Simulation summary

Task: estimate the PBEsol+D3(BJ) result for AgSbTe2 [P4/mmm] (remark: doubtful: it includes the strain energy of another functional's geometry).
Answer: formation energy from the elements 0.03 eV/atom
Measurements on AgSbTe2 (Fm-3m) find a formation enthalpy of -44.5 kJ/mol (298 K, EMF).